Simulation summary

Q: What does DFT-HSE06 give for the (110) surface plane of Cu2PtCo [#99] (5.6 Å slab) (remark: doubtful: it includes the strain energy of another functional's geometry)?
A: The surface energy is 1.7 J/m2.

Q: What does r2SCAN+D3(BJ) give for the (10-10) surface plane of InTeS2 [#166] (10.9 Å slab)?
A: The surface energy is 0.5 J/m2.

Task: estimate the r2SCAN+SOC result for the (110) surface plane of Ir2ZrCa [#123] (4.5 Å slab).
Answer: surface energy 1.4 J/m2

Q: What does DFT-r2SCAN give for the (11-20) surface plane of Cu2SrSe2 [#164] (6.2 Å slab)?
A: The surface energy is 0.4 J/m2.

Task: estimate the DFT-HSE06 result for the (100) surface of Na4InBr5 [I4/m] (14.4 Å film).
Answer: surface energy 0.1 J/m2

Q: What does DFT-r2SCAN give for the (11-20) surface plane of In5N3P2 [#160] (5.6 Å slab)?
A: The surface energy is 0.8 J/m2.

Task: estimate the r2SCAN+rVV10 result for the (001) surface plane of Co4LaB4 [#86] (5.6 Å slab).
Answer: surface energy 2.9 J/m2

Task: estimate the r2SCAN+rVV10 result for the (10-11) surface plane of Pd2Cr2C [#166] (7.2 Å slab) (remark: doubtful: it includes the strain energy of another functional's geometry).
Answer: surface energy 1.9 J/m2

Q: What does PET-OMat-S (machine-learned potential) give for the (110) surface plane of GaBaLiP2 [#12] (7.6 Å slab)?
A: The surface energy is 0.8 J/m2.

Task: estimate the PBEsol+D3 result for the (100) surface plane of ordered In0.8Ga0.2As [#82] (19.0 Å slab) (remark: doubtful: it includes the strain energy of another functional's geometry).
Answer: surface energy 1.0 J/m2

Q: What does DFT-HSE06 give for the (100) surface plane of Hf5C4N [#12] (14.1 Å slab) (remark: doubtful: it includes the strain energy of another functional's geometry)?
A: The surface energy is 4.4 J/m2.

Task: estimate the BEEF-vdW result for the (110) surface plane of ZnMoNbTi [#99] (4.6 Å slab) (remark: doubtful: it includes the strain energy of another functional's geometry).
Answer: surface energy 2.1 J/m2